Computed values

crystal	symmetry	method	remark	result
HfO2/GaN insulator-semiconductor interface	-	dielectric-dependent PBE0	a learned potential made the glass	calculated gate dielectric bandgap 6.24 eV
cubic MgS(100)/orthorhombic Bi2TeO6(010) interface	-	r2SCAN+rVV10	-	work per unit area to separate the interface into two free surfaces 1.53 J m-2; shortest distance across the interface 2.00 Å; interface dipole (ID) -1.61 eV
cubic ZrRu(110)/rhombohedral RbIO3(11-20) contact	-	r2SCAN+rVV10 with HSE06 band edges	this method failed a lab check: a barrier's change between two metals on one substrate	Schottky barrier height for electrons 0.100 eV; Schottky barrier height for holes 3.49 eV
Ca4PtSn3	P4/mmm	PBEsol	-	net magnetic moment μ 0.00 Bohr magnetons per atom